DFT results

CsIn2ZrCl8 (P-1)
functional: r²SCAN+rVV10
shortest Zr–Cl distance: 2.46 Å
shortest In–Cl distance: 2.60 Å
shortest Cs–Cl distance: 3.47 Å

Na2PaSb2Se6 (C2/m)
functional: r²SCAN+rVV10
n-type DOS effective mass: 2.4 mₑ
NC (300 K): 9.5e+19 per cm³
E(next same-spin CB) − E(lowest CB): 0.19 eV
E_CBM(opposite spin) − E_CBM: 0.01 eV
density-of-states mass md* for holes: 20 mₑ
effective density of states in the valence band at 300 K: 2.3e+21 per cm³